## amorphous SiO2 with 4.1 Si-CH3 per nm², surface O atom (bonded to Si, and to Hf of the adsorbate; 1.0 Å below the adsorbate-free surface's top heavy atom) beside reacted Hf(OiPr)4 (split into C9H21HfO3 (on O) and C3H7O (on Si)), coverage 0.34 per nm²
r2SCAN ΔSCF on r2SCAN+rVV10 geometries results
remark: its lab check passed, but had no case like this; one small patch, and a learned potential made the glass; other products may be lower
core-level O 1s binding energy (from the vacuum level of the adsorbate-free surface, calibrated to one measured line): 535.95 eV
core-level O 1s binding-energy shift (relative to the substrate's own line): -1.39 eV
initial-state part of the O 1s shift (relative to the substrate's own line): -0.93 eV
final-state (screening) part of the O 1s shift (relative to the substrate's own line): -0.46 eV